* platinum (Fm-3m), close-packed B-type step (triangular microfacet) on the (111) surface, no reconstruction, monolayer-high, from the (331) vicinal surface with 5.6 Å wide terraces: LDA on rescaled PBEsol geometries (remark: the same calculation in r2SCAN+rVV10 missed its lab check) step formation energy E_step per unit cell along the step 451 meV, step formation energy β per unit length 163.5 meV/Å
* cobalt metal (P63/mmc), step running along [-12-10] that results from misorientation towards (0001) on the (10-11) surface, (20-23) vicinal slab, no reconstruction, step height 1 layer, terrace width 10.0 Å, short first interlayer spacing on the terrace, second-lowest-energy step-edge termination (PBEsol), minimum coordination number 7 at Co: RPBE on rescaled PBEsol geometries (remark: the same calculation in r2SCAN+rVV10 missed its lab check; depends on the convention for the terraces' area, here their perpendicular projection) step formation energy E_step per unit cell along the step 213 meV, step formation energy β per unit length 84.7 meV/Å
* nickel (Fm-3m), [010]-oriented step edge on the (100) face, no reconstruction, monolayer-high, from the (701) vicinal surface with 12.1 Å wide terraces: LDA on rescaled PBEsol geometries (remark: the same calculation in r2SCAN+rVV10 missed its lab check) step formation energy E_step per unit cell along the step 424 meV, step formation energy β per unit length 123.9 meV/Å